DFT results

According to r2SCAN+rVV10, (H$_{3}$O)Cl·5H$_{2}$O (Pbcm, no. 57) has a distance to the convex hull of 2 meV per atom, a cohesive energy of 3.49 eV per atom and a ρ of 1.42 g/cm^3.
According to r2SCAN meta-GGA, Ti$_{2}$NaN$_{3}$ (Cmcm, no. 63) has a Ti 3d orbital occupancy per atom of 2.2, a band center ε_3d − E$_{VBM}$ of occupied Ti states of -3.05 eV, a N 2p orbital occupancy per atom of 4.2 and a band center ε_2p − E$_{VBM}$ of occupied N states of -2.72 eV.